Calculated properties

TeSe5 [C2]
functional: G0W0 from r2SCAN (with r2SCAN's spin-orbit coupling added)
calculated min. direct gap (G0W0, incl. SOC): 1.38 eV
smallest vertical gap minus band gap by single-shot GW including spin-orbit effects: 0.05 eV

delta-FeAl3Si2 [Pbcn]
functional: DFT-r2SCAN
modulus of rigidity (G): 90 GPa
modulus of elasticity: 217 GPa

PtCrSbO6 [P42nm]
functional: r2SCAN+U
E_form: -1.57 eV atom⁻¹

Sr2CoSi2O7 [C2/c]
functional: r2SCAN+U
density: 4.08 g/cm3
energy above the convex hull of competing phases: 29 meV/atom

Tb2PtGe3 [P6/mmm], (30-31) surface
functional: DFT-r2SCAN
surface energy σ: 1.10 J/m^2

Ti3SnO(100) surface [Pm-3m]
functional: DFT-r2SCAN
surface energy σ: 1.32 J/m^2

LiSbS [P4/nmm]
functional: the RPA on a reaction (on r2SCAN's orbitals)
RPA energy released on O2 uptake: 5.69 eV per molecule

NaGeN [P63mc]
functional: DFT-HSE06
calculated Eg^dir: 3.01 eV
calculated SOC-corrected band gap: 2.66 eV